Calculated properties

Calculations on thermal ALD of copper on the (111) surface of Cu from [Cu(N,N'-dimethylacetamidinate)]2 and then HCOOH (doses: 10 Pa for 2 s then 100 Pa for 10 s, with 5 s purges, Me-amd: N,N'-dimethylacetamidinate) with a mean-field microkinetic model on RPBE//rev-vdW-DF2 (worse than guessing on published processes) (remark: this model missed its lab check; the precursor already loosens a ligand as it lands; the model has no sink for the precursor's carbon, so any that stays limits growth; no growth of Cu; that may be false, as this functional puts deposition too far uphill) yield a net Cu growth per cycle (100 °C) of 0.00 atoms/nm², a net Cu growth per cycle (200 °C) of 0.00 atoms/nm², a net Cu growth per cycle (300 °C) of 0.00 atoms/nm² and a net Cu growth per cycle (400 °C) of 0.12 atoms/nm².